First-principles data

crystal & space group & case & theory & remark & max. stable charge state q [e] & minimum stable charge q_min [e] \\
\hline
B-Ta2O5 & C2/c & interstitial As atom (As_i) & r²SCAN with HSE06 band edges & a lower state may be missing; a further charge may be stable & 5 & -1 \\